Calculated properties

* rhombohedral Ca3MnCl8 (R-3m, no. 166): r2SCAN+U+rVV10 exfoliation energy 10.6 meV/Å², exfoliation energy 49 meV/atom, layer ionisation energy 7.60 eV, layer electron affinity 2.84 eV
* orthorhombic AgMnTe2 (Ibam, no. 72): r2SCAN+rVV10 exfoliation energy 24.0 meV/Å², exfoliation energy 110 meV/atom, layer states at Fermi level 0.30 per eV per atom, layer work function 5.35 eV
* trigonal Ti3PoCl7 (P3m1, no. 156): r2SCAN+U+rVV10 exfoliation energy 9.8 meV/Å², exfoliation energy 41 meV/atom, exfoliation energy from a better stacking 10.5 meV/Å²
* Te4O9 (R-3): r2SCAN+rVV10 exfoliation energy 31.6 meV/Å², exfoliation energy 91 meV/atom, layer ionisation energy 7.10 eV
* triclinic CdAlCl4 (P-1, no. 2): r2SCAN+rVV10 exfoliation energy 10.7 meV/Å², exfoliation energy 32 meV/atom, layer ionisation energy 6.59 eV, layer electron affinity 3.05 eV
* orthorhombic Co2MnO6 (Cmce, no. 64): r2SCAN+U+rVV10 exfoliation energy 20.6 meV/Å², exfoliation energy 47 meV/atom, exfoliation energy from a better stacking 22.2 meV/Å², layer ionisation energy 8.66 eV
* triclinic AsTeSe2 (P1, no. 1): r2SCAN+rVV10 exfoliation energy 13.9 meV/Å², exfoliation energy 102 meV/atom, layer step in vacuum level 0.55 eV, layer thickness between outermost nuclei 2.93 Å, layer spacing in the crystal 4.33 Å
* tetragonal Sr2ZnO2IBr (I4mm, no. 107): r2SCAN+rVV10 exfoliation energy 18.4 meV/Å², exfoliation energy 44 meV/atom, layer step in vacuum level 0.38 eV
* trigonal AsTeCl (P3m1, no. 156): r2SCAN+rVV10 exfoliation energy 24.4 meV/Å², exfoliation energy 107 meV/atom, layer step in vacuum level 1.72 eV, layer thickness between outermost nuclei 3.15 Å
* monoclinic CuHP2O6 (C2/c, no. 15): r2SCAN+rVV10 exfoliation energy 19.9 meV/Å², exfoliation energy 46 meV/atom, layer ionisation energy 6.04 eV, layer electron affinity 3.12 eV
* C14H16N2O8Zn (P-1): r2SCAN+rVV10 exfoliation energy 27.6 meV/Å², exfoliation energy 46 meV/atom, layer ionisation energy 5.07 eV, layer electron affinity 3.00 eV
* monoclinic Sr6AgN (C2/m, no. 12): r2SCAN+rVV10 exfoliation energy 51.5 meV/Å², exfoliation energy 330 meV/atom, layer states at Fermi level 0.41 per eV per atom, layer work function 2.79 eV, layer net moment 1.24 μB per formula unit
* BaSr3Ni (I4mm): r2SCAN+rVV10 exfoliation energy 57.9 meV/Å², exfoliation energy 419 meV/atom, layer step in vacuum level 0.13 eV, layer thickness between outermost nuclei 5.92 Å, layer strain when freed -4.1 %
* hexagonal BiNi2Te2 (P63/mmc, no. 194): r2SCAN+rVV10 exfoliation energy 29.5 meV/Å², exfoliation energy 80 meV/atom, layer states at Fermi level 0.50 per eV per atom, layer work function 4.91 eV, layer thickness between outermost nuclei 5.17 Å